Simulation summary

crystal, space group, system, theory, result
YScAsTe, R3m, -, GGA-PBEsol, lowest optical phonon at the zone centre (negative if imaginary) 117.5 cm⁻¹; resistivity from phonons at 300 K (in the basal plane) 25.06 μΩ cm; resistivity from phonons at 300 K (along c) 127.7 μΩ cm; electron-phonon coupling constant λ 0.239; electrons' mean free path at 300 K 6.483 nm
monoclinic LaScTa2O8, C2, -2% isotropic strain within the (100) plane, r²SCAN, volume 12.1 Å³ per atom
orthorhombic Ta3Ir6CuAu2, Immm, -, HSE, density of states within about 0.4 eV of the Fermi level 0.356 states/eV per atom; energy of mixing from TaIr2Cu and TaIr2Au in the I4/mmm structure -0.361 meV/atom
hexagonal CuAg4In3, P-6m2, -, PET-OMat-S (machine-learned potential), lowest optical phonon at the zone centre (negative if imaginary) 13.59 cm⁻¹